First-principles data

compound	case	method	remark	gallium-71 quadrupolar coupling C_Q [MHz]	asymmetry parameter η of the electric field gradient tensor
amorphous InGaZnO4 generated with a cooling rate of 270 K/ps	Ga atom (bonded to 4 O; 3.24 Å from the defect) at interstitial H (charge -1; as H on metal; nearest metals Ga at 1.6 Å, Ga at 2.3 Å, In at 2.5 Å, Ga at 3.0 Å and Ga at 3.2 Å)	r²SCAN	such values missed their lab check; a learned potential made the glass; usually not the lowest form at this charge	-15.8	0.73